Calculated properties

According to LDA, CaGeSi (R3m) has an elastic Debye temperature of 432.5 K.

At the r2SCAN level, a CNNb₂(100) slab (Imm2) (film thickness 4.5 Å) shows a work function of 4.0 eV.

According to r²SCAN+rVV10, a sheet of Sb2Te3 (R-3m) (1 layer) (remark: doubtful: it includes the strain energy of another functional's geometry) has a formation energy of -0.1 eV per atom.

At the RPBE level, In substituting for Ti (site 1 of 2) in BaSrTi2O6 (P4mm) (1 in 8) (remark: doubtful: it includes the strain energy of another functional's geometry) shows a substitution energy of 6.8 eV.

At the r2SCAN level, Ge₃P₈Sn₃ (P6̄) shows a computed band gap of 0.0 eV.

According to r²SCAN+D3(BJ)-ATM, As₃PTa₄ (C2) (remark: doubtful) has a computed gap between filled and empty levels of 0.240 eV.

According to LAK, a neutral Nb-on-Mo antisite in MoN₃Nb₂ (P6̄m2) (supercell of 24 atoms) has a density of states within about 0.4 eV of the Fermi level of 0.226 states/eV per atom.

According to PBE, a beta-gold monoselenide(010) slab (film thickness 7.5 Å) has a work function of 4.8 eV.